r2SCAN+rVV10 gives t-phase Hf0.5Zr0.5O2 (P42/nmc) with 12.5% Cr (cation-site basis) and 3.12% compensating O vacancies (O-site basis) (fully relaxed, single Hf14Zr14Cr4O62 SQS) (remark: the tetragonal cell is distorted, and is tetragonal only on average) an average Born effective charge of Cr of 3.32 e, an average Born effective charge of Hf of 5.26 e, an average Born effective charge of Zr of 5.30 e and an average Born effective charge of O of -2.60 e.
r2SCAN+rVV10 gives tetragonal (P42/nmc) HfO2 with Cr on 12.5% of the cation sites and compensating vacancies on 3.12% of the O sites (stress-free, one quasi-random Hf28Cr4O62 cell) (remark: the tetragonal cell is distorted, and is tetragonal only on average) an average Born effective charge of Cr of 3.34 e, an average Born effective charge of Hf of 5.19 e and an average Born effective charge of O of -2.56 e.
r2SCAN+rVV10 gives t-phase HfO2 (P42/nmc) with 18.8% Cr (cation-site basis) and 4.69% compensating O vacancies (O-site basis) (fully relaxed, single Hf26Cr6O61 SQS) (remark: the tetragonal cell is distorted, and is tetragonal only on average) an average Born effective charge of Cr of 3.29 e, an average Born effective charge of Hf of 5.18 e and an average Born effective charge of O of -2.53 e.